[RPBE//r2SCAN+rVV10] TiN(111), with a full layer of O in the places of the next N, after adsorbing 6.5 Cl per nm², removal of one surface atom as TiCl3(g), 0.93 nm² surface cell (remark: not checked against measurements; a rebuilt layer, which a real surface needn't reach; an upper bound): removal energy (at the easiest site found, with any ligands taken from the surface) = 0.76 eV
[RPBE on PBEsol geometries] cubic Ir in Fm-3m, #225, 1/2⟨110⟩ 60-degree dislocation, Burgers vector b = 1/2⟨110⟩, line direction ξ = ⟨110⟩, glide on (111), dipole supercell, d_core–core = 24 Å (remark: not checked against measurements): line energy (core and elastic parts) = 1.889 eV/Å
[ωB97M-V/C-PCM//B3LYP-D4] oxidation of the Si–H bond in Si(OH)2F-H by peracetic acid in aqueous solution, 1 M etchant, +3 explicit H2O, multi-step oxidation (remark: this method missed its lab check; probably too high, as this functional overestimates saddles with a long O-O bond): Gibbs energy barrier at 25 °C (largest rise from the reactants or any minimum reached first) = 103.6 kJ/mol, log10 of the Eyring rate per bond in s⁻¹ (25 °C, 1 mol/L of etchant) = -5.4
[r2SCAN-D4/SMD//B3LYP-D4 with 12 explicit outer waters] dissociation of [Ir(OH)4(H2O)2]⁻ into [Ir(OH)5(H2O)]²⁻ and H⁺ in water (remark: the same calculation in ωB97M-V/SMD missed its lab check; the method's mean absolute error on like measurements is 2.6 log units): pKa at 25 °C = 9.4
[HSE06 + a hydrogenic model with r2SCAN's band mass] 2H-WS2 in P63/mmc, Sc on W's site (remark: less sure for a partly filled d or f shell; not checked against measurements): transition level above valence band (0/-1) = 0.09 eV, transition level below conduction band (0/-1) = 1.50 eV
[optB88-vdW//rev-vdW-DF2] reaction CH4* → CH3* + H* on Ru(0001) precovered with 6.9 CH3 per nm², surface cell area 1.02 nm² (remark: the same calculation in rev-vdW-DF2 missed its lab check on clean surfaces' barriers): activation barrier from the adsorbed reactant = 0.88 eV, reverse activation barrier from the separately adsorbed products = 0.56 eV, energy of the transition state relative to the gas-phase reactant = 0.62 eV, energy of the transition state less that on the clean surface, both relative to the gas = 0.03 eV
[HSE] As on Se's site in free-standing monolayer 2H-MoSe2 (remark: such sites, shapes and spins missed their lab check): distance from the As atom to its nearest neighbour, Mo (charge -1) = 2.54 Å, Bader charge of the As atom (charge -1) = -0.34 e
[r2SCAN-D4//ωB97X-D3(BJ)] AsHBr + Br⁻ channel of DEA to gaseous AsHBr2 (remark: not checked against measurements): thermochemical threshold energy at 0 K = -0.70 eV
[scalar-relativistic r2SCAN] pair of neutral Ga and Ba atoms in vacuum, pair potential normalized to the Coulomb repulsion of the bare nuclei, lowest electronic state obtained (remark: not checked against measurements): screening function (0.7 Å apart) = 0.0227, screening function (0.8 Å apart) = 0.0156, screening function (0.9 Å apart) = 0.0107, screening function (1 Å apart) = 0.00757, screening function (1.1 Å apart) = 0.00549, screening function (1.2 Å apart) = 0.00405
[B2GP-PLYP-D3(BJ)//ωB97X-D3(BJ)] electron-induced loss of a singly charged fluorine cation from gas-phase SnF2Cl2 leaving neutral SnFCl2 and 2 free electrons (remark: not checked against measurements): thermochemical threshold energy at 0 K = 21.91 eV
[detailed balance with unit sticking on rev-vdW-DF2] Br2 adsorbed on Si-terminated tetragonal MoSi2(112) (remark: this method missed its lab check on binding energies): log10 of the desorption rate constant in s⁻¹ (200 °C) = 0.4, log10 of the desorption rate constant in s⁻¹ (300 °C) = 2.9, log10 of the desorption rate constant in s⁻¹ (400 °C) = 4.7
[PBE0-D3(BJ)/SMD//B3LYP-D4] reaction of the F⁻ anion with the silicon nitride model compound SiF3-NHSiH3 to break the Si–N bond under aqueous conditions, 1 further explicit water, etchant at 1 mol/L, associative path (remark: this method missed its lab check; with so few waters the separated reactants lie too high, so the etchant seems too reactive): Gibbs energy of the product complex relative to the separated reactants (25 °C) = -84.6 kJ/mol
[r2SCAN+rVV10] Hf0.5Zr0.5O2 in the tetragonal P42/nmc structure with Y replacing 3.12% of the cations and H replacing 1.56% of the anions, zero pressure, one Zr16Hf15YO63H SQS (remark: not checked against measurements): Hill bulk modulus = 197 GPa, Hill shear modulus = 72 GPa
[r2SCAN + spin-orbit coupling] orthorhombic Rh5Si3 in Pbam, #55, at the r2SCAN equilibrium geometry, lattice constants ordered c < a < b: product ρλ of resistivity and mean free path (constant mean free path, along a) = 17.4 ×10⁻¹⁶ Ω m², product ρλ of resistivity and mean free path (constant mean free path, along b) = 31.5 ×10⁻¹⁶ Ω m², product ρλ of resistivity and mean free path (constant mean free path, along c) = 17.0 ×10⁻¹⁶ Ω m², product ρλ of resistivity and mean free path (constant mean free path, from the conductivity's mean over directions) = 20.3 ×10⁻¹⁶ Ω m²
[LC-ωPBE-D3(BJ)/SMD//B3LYP-D4 with no outer waters] the aqueous conversion of [MoO2(H3SiO4)2(OH)]⁻ (trigonal bipyramidal, singlet, ligand bound by 2 O, protonated at O ×6) to [MoO2(H2SiO4)(H3SiO4)(H2O)]⁻ (octahedral, singlet, ligand bound by 3 O, protonated at O ×5), balanced by liquid water; ligand, in any protonation state: silicate (remark: not checked against measurements): standard Gibbs energy change at 25 °C = 1.0 kJ/mol
[r2SCAN+rVV10] magnesium-doped HfO2, antipolar orthorhombic phase (Pbca), 3.12% of cation sites doped, 1.56% of oxygen sites vacant as compensation, zero pressure, one Hf31MgO63 SQS (remark: not checked against measurements): energy relative to the polar Pca21 phase = -16.3 meV per formula unit
[rev-vdW-DF2 on r2SCAN+rVV10 geometries] one Ne atom on free-standing graphene with a ten-atom hole (two fused rings) whose 8 rim atoms each carry one H (remark: r2SCAN+rVV10 missed its lab check on the few such cases measured; partly strain, at r2SCAN+rVV10's lattice constant): energy relative to the free gas (at the transition state for passing through) = 0.049 eV, barrier to pass through the sheet from its physisorption well = 0.092 eV
[LAK on r2SCAN geometries] amorphous In-Ga-Zn-O (In:Ga:Zn = 5:1:3), O atom (bonded to 1 Ga and 2 Zn; 3.26 Å from the defect) at an O vacancy holding one H (charge +1; as H on metal; the missing O was bonded to 2 In and 2 Zn; nearest metals Zn at 1.7 Å, In at 2.5 Å, In at 2.7 Å, Zn at 2.8 Å and Ga at 3.1 Å) (remark: such values missed their lab check; a learned potential made the glass; includes a lasting rearrangement of the glass): quadrupole coupling C_Q of ¹⁷O = 4.40 MHz
[scalar-relativistic CCSD(T)] pair of neutral In and Ba atoms in vacuum, lowest state identified, spin-unrestricted SCF (remark: unlike r2SCAN's): net number of unpaired spins (0.6 Å apart) = 3, net number of unpaired spins (0.9 Å apart) = 3
[r²SCAN] 4H-SiC, point defect Co_i, total spin moment of 1 μB in the 0 charge state and 0 μB in the -1 charge state (remark: one charge is never the lowest (negative U); from an extrapolated curve; such barriers missed their lab check, and real ones can be far lower): classical capture barrier from the configuration-coordinate curves (hole capture at charge -1) = 0.99 eV
[HISS] SiO2/Si(110) (model 2), Si dangling bond (backed by three Si, a centre of the Pb family) near the interface, depth in Si = 1.2 Å, relative to interface 1 (remark: one site in one model; the same calculation in HSE06 failed its lab check): effective correlation energy U (charge 0) = 1.16 eV
[RPBE-D3//r2SCAN+rVV10] RuCp2 adsorbed on α-quartz SiO2(0001) with 9.7 geminal silanols per nm², molecular adsorption, coverage 0.70 nm⁻² (remark: the same calculation in r2SCAN+rVV10 missed its lab check): adsorption energy (negative if bound) = -0.49 eV
[PBEsol ΔSCF on r2SCAN+rVV10 geometries] amorphous Al2O3 with 7.2 OH per nm², Si atom (in SiH2; bonded to 2 H, and to O and Al of the surface) of reacted SiH2 (turned into H3OSi (with OH from the slab, on Al)), coverage 0.90 per nm² (remark: its lab check passed, but had no case like this; one small patch, and a learned potential made the glass; the surface is metastable, as it has a lower form; other products may be lower): core-level Si 2p3/2 binding energy (from the vacuum level of the adsorbate-free surface, calibrated to one measured line) = 105.42 eV
[r2SCAN+rVV10 with HSE06 band edges] InP, point defect C_In, best-case growth conditions for incorporation, μ_C = 0 eV and μ_In = -0.71 eV with the elemental standard states as zero (remark: not checked against measurements): formation energy with Fermi level at valence band top (charge +1) = 3.41 eV, formation energy with Fermi level at valence band top (charge 0) = 4.28 eV, formation energy with Fermi level at valence band top (charge -1) = 5.53 eV, formation energy with Fermi level at valence band top (charge -2) = 7.34 eV, formation energy with Fermi level at valence band top (charge -3) = 9.26 eV, formation energy with Fermi level in mid gap = 4.11 eV